Calculated properties

## HfSiO4 (hafnium(IV) silicate) [I41/amd], Vac_Si, net magnetization 1 μB (q = -3), 0 μB (q = -4), metastable geometry for q = -4
HSE06 hybrid DFT results
remark: one charge is never the lowest (negative U); such values missed their lab check
E_rel (q = -3, from the q = -4 geometry): 1.46 eV
Huang–Rhys factor S for relaxation in charge state -3 from the geometry of charge state -4: 52
ħΩ (charge -3, -3/-4 configuration coordinate): 24 meV
E_rel (q = -4, from the q = -3 geometry): 1.70 eV
Huang–Rhys factor S for relaxation in charge state -4 from the geometry of charge state -3: 62
ħΩ (charge -4, -3/-4 configuration coordinate): 24 meV

## 4H-carborundum, Ba_Si, -2 charged defect on a quasi-cubic Si site of the 4H lattice
HSE06 (partly with r2SCAN force constants) + T-matrix results
remark: not checked against measurements; the defect's scattering is probably a little low; a weak resonance can come from the cell's size; from a small supercell, whose images affect the defect strongly
phonon frequency at the scattering resonance: 2.9 THz

## 2H-tungsten(IV) sulfide [P63/mmc], Ba_W
DD-RSH-CAM results
remark: not converged with the cell's size
acceptor ionization energy (0/-): 0.39 eV
(0/-) defect level below the bottom of the conduction band: 1.23 eV
(-/2-) defect level above the top of the valence band: 1.20 eV
(-/2-) defect level below the bottom of the conduction band: 0.41 eV

## HfCl4 adsorbate on Si–CH3-functionalized α-cristobalite SiO2(101) (Si–CH3: 4.9 nm⁻²), molecular adsorption, coverage 0.61 nm⁻²
ωB97M-V//r2SCAN+rVV10 results
remark: not checked against measurements
adsorption energy, defined as E(adsorbate/surface) − E(surface) − E(free adsorbate): -0.36 eV

## one calcium atom on a free-standing graphene sheet with a single carbon vacancy
HSE06+rVV10 on r2SCAN+rVV10 geometries results
remark: not checked against measurements
activation energy for penetration of the sheet from the site where it lands: 6.31 eV

## substitutional C on the Si site near the SiO2/4H-SiC(1-100) interface, 2.0 Å into the 4H-SiC from interface 1, at a site bonded to 4 C, Fermi level at the VBM of 4H-SiC, against graphite and Si
r2SCAN meta-GGA results
remark: one site in one model; not checked against measurements
formation energy, charge state +1: 4.21 eV
formation energy, charge state 0: 4.48 eV
formation energy, charge state -1: 6.98 eV
formation energy, charge state -2: 10.13 eV

## non-crystalline In–Ga–Zn oxide with [In]:[Ga]:[Zn] = 1:1:2, 12 O atoms (those within 4 Å of the defect) at interstitial H (charge -1; as H on metal; nearest metals Zn at 1.8 Å, In at 1.9 Å, Zn at 2.9 Å, Ga at 3.0 Å and Zn at 3.2 Å)
r2SCAN meta-GGA results
remark: not checked against measurements; a learned potential made the glass; usually not the lowest form at this charge; without the cell's charged background, about 0.2 eV higher per unit of positive charge
mean initial-state chemical shift in O 1s binding energy with respect to the same sites in the defect-free host: -0.17 eV

## the reactant complex of the gas-phase oxygen transfer Ru(PhEt) + N2O → RuO(PhEt) + N2, triplet; PhEt: ethylbenzene
ωB97X-D3(BJ) results
length of the N–O bond that is cleaved in the reaction: 1.35 angstrom
Mayer bond order for the nitrogen–oxygen bond that undergoes cleavage in the reaction: 1.07
separation of the ruthenium and oxygen atoms between which the reaction forms a bond: 2.07 angstrom
Mayer bond index of the Ru-O bond that the reaction creates: 0.49

## reduced-density amorphous InGaZnO4 (ρ = 4.75 g cm⁻³), In atom (bonded to 5 O; 3.94 Å from the defect) at interstitial H (charge +1; as a hydroxyl; nearest metals Zn at 2.4 Å, Ga at 2.5 Å, Ga at 2.6 Å, In at 2.8 Å and In at 3.0 Å)
r2SCAN meta-GGA results
remark: such values missed their lab check, which had only other elements; a learned potential made the glass; includes a lasting rearrangement of the glass
C_Q(¹¹⁵In): -147 MHz
η (EFG): 0.17

## exchange reaction ZnCl2(g) + SiH2Cl2(g) → ZnHCl(g) + SiHCl3(g)
transition-state theory with Eckart tunneling on CCSD(T)//ωB97X-D3(BJ) results
remark: not checked against measurements; its basis overbinds saddles with such heavy atoms, so the barrier is probably too low
base-10 logarithm of the limiting high-pressure rate constant k∞ in cm³ molecule⁻¹ s⁻¹ at 100 °C: -25.6
base-10 logarithm of the limiting high-pressure rate constant k∞ in cm³ molecule⁻¹ s⁻¹ at 200 °C: -23.1
base-10 logarithm of the limiting high-pressure rate constant k∞ in cm³ molecule⁻¹ s⁻¹ at 300 °C: -21.5
base-10 logarithm of the limiting high-pressure rate constant k∞ in cm³ molecule⁻¹ s⁻¹ at 400 °C: -20.3

## gaseous AlH(SMe)⁺, singlet, cation of: hydrido(methanethiolato)aluminium
ωB97X-D3(BJ) results
zero-point energy: 1.254 eV
lowest vibrational frequency in the harmonic approximation: 54 cm^-1
highest harmonic frequency ω_max: 3218 cm^-1

## β-gallium sesquioxide, C_O, O site, CN = 3 (Ga), d_avg = 1.91 Å, M = 0 μB (q = +2), 1 μB (q = +1), metastable at q = +1
r2SCAN meta-GGA results
remark: one charge is never the lowest (negative U); such energies were too low in their lab check
vertical absorption energy for exciting an electron from the defect at charge +1 to the conduction band: 2.48 eV

## a-HfO2 with an OH site density of 6.7 sites/nm², reaction O-H* + HfCp2Cl2 → O-Hf(C5H5)Cl2* + CpH (HfCp2Cl2 = dichlorobis(cyclopentadienyl)hafnium) at a full inhibitor layer of aniline (bound by aniline + OH* → C6H6N* + H2O; 4.2 per nm²), surface cell area 1.19 nm², p = 10 Pa
transition-state theory on r2SCAN+rVV10 results
remark: not checked against measurements; from a constrained structure, not a true saddle; one patch of a glass that a learned potential made; the final products' energy is unknown; with estimated vibrations
log10 of the site-normalised net rate (s⁻¹) at 150 °C, parallel reactions not considered: -61.6
log10 of the site-normalised net rate (s⁻¹) at 250 °C, parallel reactions not considered: -50.3
log10 of the site-normalised net rate (s⁻¹) at 350 °C, parallel reactions not considered: -42.6

## Ru_4 on clean TiC(100), lowest-energy 2D structure, lying flat
r2SCAN+rVV10 results
shortest Ru-Ru internuclear distance in the cluster: 2.39 angstrom
distance to the nearest surface C atom: 1.93 angstrom
net Bader charge of the cluster: -0.05 e
ms of the cluster (Hirshfeld, net): 5.2 μ_B
cluster–substrate binding energy excluding the relaxation of the detached cluster (positive = bound): 11.06 eV

## SiHI3 adsorbed on the Ni/Si termination of NiSi(111)
detailed balance with unit sticking on optB88-vdW//rev-vdW-DF2 results
remark: the same calculation in rev-vdW-DF2 missed its lab check on binding energies
log10 of the thermal desorption rate constant k_des in s⁻¹ at 200 °C: 8.3
log10 of the thermal desorption rate constant k_des in s⁻¹ at 300 °C: 9.7
log10 of the thermal desorption rate constant k_des in s⁻¹ at 400 °C: 10.7

## transition state for the gas-phase abstraction reaction SiH2I2 + CH3 → SiHI2 + CH4, on the S = 1/2 spin surface
ωB97X-D3(BJ) results
imag. freq. (abs. value): 763 cm^-1
Hirshfeld partial charge summed over the first reactant's atoms: -0.03 e
integrated spin density on the atoms of reactant 1: 0.30

## isolated Al adatom on an unsupported InSe monolayer
r2SCAN+rVV10 results
most stable charge state for EF at midgap: 1 e

## unpassivated germanium (100) in the p(2×2) tilted-dimer structure, surface Ge atom (bonded to 3 Ge, and to As of the adsorbate; 0.4 Å below the adsorbate-free surface's top heavy atom) beside reacted AsH3 (split into AsH2 (on Ge) and H (on Ge)), θ = 0.78 nm⁻²
HSE06 ΔSCF on r2SCAN+rVV10 geometries results
remark: its lab check passed, but had no case like this; a 3p hole stands in for the 3d one; other products may be lower
Ge 3d5/2 core-electron binding energy (CEBE) from the adsorbate-free substrate's vacuum level on a scale anchored to one measured line: 33.55 eV
Ge 3d5/2 CLS relative to the substrate component: -0.27 eV

## zero-bias MIM junction of FE Hf0.5Zr0.5O2(001) (Pca2_1) with Mo(110) on both sides, film: ordered alloy of 8 cation planes, electrodes: bcc Mo strained to the film, interfaces: abrupt, single domain, P reference: cubic fluorite, added O at top interface: 1/6 per outermost cation, P direction: toward top interface
PBEsol on r2SCAN+rVV10 geometries results
remark: not checked against measurements
n-type Schottky barrier shift at the top interface with respect to the stoichiometric case: 0.13 eV

## pristine W(110), HfCl4 adsorbed on a full inhibitor layer of ethanethiol (bound by EtSH → C2H5S* + ½ H2; 6.1 per nm²), less one molecule per cell,, surface cell area 1.48 nm², p = 10 Pa
transition-state theory on r2SCAN+rVV10 results
remark: not checked against measurements; it binds more strongly between the inhibitors; rates may be too high at low temperature; with estimated vibrations
log10(equilibrium coverage) of the molecularly adsorbed species at 250 °C, as a fraction of sites and with reactions neglected: -8.3

## 180° wall between polar domains on the (10-10) plane of wurtzite InN, IDB* (zigzag) inversion domain wall, biaxial strain -4% normal to the polar axis
r2SCAN+rVV10 results
remark: this method missed its lab check; one structure has almost no gap
expansion normal to the domain wall: 6 pm

## gas-phase dissociative ionization e⁻ + Al(CH2SiMe3)Cl2 → Al(CH2SiMe3)Cl⁺ (rearranged) + Cl + 2 e⁻
ωB97M-V//ωB97X-D3(BJ) results
remark: not checked against measurements
thermochemical threshold Eth(0 K): 11.33 eV

## tetragonal (P42/nmc) Hf0.5Zr0.5O2 with Pb on 6.25% of the cation sites and compensating vacancies on 3.12% of the O sites, stress-free, one quasi-random Hf15Zr15Pb2O62 cell
r2SCAN meta-GGA results
remark: not checked against measurements; the tetragonal cell is distorted, and is tetragonal only on average
ε∞ (mean): 4.95

## reaction CH2C* → CH2* + C* on Si-terminated HfSi(210) (axes b < c < a)
harmonic transition-state theory on RPBE//rev-vdW-DF2 results
remark: the surface itself rearranges
common logarithm of the rate constant of the back reaction in s⁻¹ per site, at 300 °C and unit coverages: 3.4